Q: What does r2SCAN+rVV10 give for KCaTaS4 (space group P21/m)?
A: The formation energy is -1.6 eV atom⁻¹.

Task: estimate the r2SCAN+rVV10 result for InGaHfCl6 (space group P312).
Answer: average Bader volume of In 32.0 Å3, average Bader volume of Ga 23.2 Å3, average Bader volume of Hf 11.6 Å3 and average Bader volume of Cl 33.0 Å3

Task: estimate the r²SCAN result for HfNb2Pd (space group P4mm).
Answer: formation energy -0.2 eV atom⁻¹

Q: What does r²SCAN give for ZrCoNi4 (space group F-43m)?
A: The volume-normalized absorption cross section of a small nanosphere in water (400–700 nm) is 16 μm²/μm³ and the volume-normalized absorption cross section of a small nanosphere in water (700–1350 nm) is 3.4 μm²/μm³.

Q: What does r²SCAN give for Co19Ge12 (space group P1)?
A: The calculated Eg is 0.0 eV.

Task: estimate the r²SCAN result for SrBi6V4O20 (space group P-1).
Answer: mean net atomic charge of Sr from Bader analysis 1.67 e, mean net atomic charge of Bi from Bader analysis 2.03 e, mean net atomic charge of V from Bader analysis 2.24 e and mean net atomic charge of O from Bader analysis -1.14 e

Q: What does r²SCAN give for Sr3SeO6 (space group R-3)?
A: The incompressibility is 116 GPa.

Task: estimate the r²SCAN result for Li3Sm2DyS6 (space group C2/m).
Answer: nearest-neighbour bond length d(Li–S) 2.71 Å, nearest-neighbour bond length d(Dy–S) 2.74 Å and nearest-neighbour bond length d(Sm–S) 2.79 Å